DFT results

r²SCAN+rVV10 predicts that AlBN$_{2}$ [Pm] (+2% uniaxial strain along [100]) has a first-shell N bond distance (max.) of 1.608 Å and an average Poisson strain of -0.127 %.